1. monoclinic Au5Pt2Ba5 (C2/m): r²SCAN number of 5p electrons per barium atom in filled states 6.0, E_F-referenced center of mass of the occupied Ba 5p partial DOS -14.01 eV, number of 5d electrons per platinum atom in filled states 9.5, E_F-referenced center of mass of the occupied Pt 5d partial DOS -2.49 eV, number of 5d electrons per gold atom in filled states 9.8, E_F-referenced center of mass of the occupied Au 5d partial DOS -4.50 eV
2. monoclinic ScAgSrSe3 (C2/m): r²SCAN principal EFG component V_zz at the Ag site -5.12 ×10²¹ V/m², EFG asymmetry (Ag) 0.06, principal EFG component V_zz at the Sr site 3.22 ×10²¹ V/m², EFG asymmetry (Sr) 0.74, magnitude of C_Q(Sr) 23.7 MHz, highest-frequency Sr NQR line 3.77 MHz